Simulation summary

- Be2Hf (P6/mmm), (11-20) surface, 3.8 Å film: DFT (LDA) DOS near EF (about ±0.2 eV) 1.089 states/eV per atom
- Na5AuBr3Cl (#8): DFT-r2SCAN conduction-band effective mass 0.64 m_0
- In2AlP3 (C222), neutral P vacancy (next to 1 Al and 3 In), 24-atom cell: DFT-HSE06 computed energy gap between occupied and unoccupied states 0.000 eV
- Al4N3P (#156): PET-MAD-S 1.6 (machine-learned potential) compression modulus 153 GPa
- Ta2WMoSe8 (P3m1), I substituting for Se (site 1 of 8), 1 in 24: HISS DOS near EF (about ±0.4 eV) 0.271 states/eV per atom
- Zr4Ti4CuAg3 (#107): DFT-r2SCAN heat of formation -0.05 eV/atom
- Sr2Au3CuGa4 (#21), neutral point defect Cu_{i}, vs. pure elements, 30 atoms/cell: DFT-PBEsol ΔEf 0.93 eV
- Pb6STeSe4 (#8): MACE-MPA-0 (machine-learned potential) G_Hill 21.46 GPa, polycrystalline Young's modulus (Hill) 55.15 GPa, highest zone-center phonon frequency of the computed cell 201.3 cm^-1, alloy formation enthalpy from the C2/m parent compounds Pb6STe5 and Pb6SSe5 5.226 meV atom⁻¹, Voigt-Reuss-Hill Poisson ratio ν_VRH 0.285, polycrystalline P-wave velocity 3.029 km s⁻¹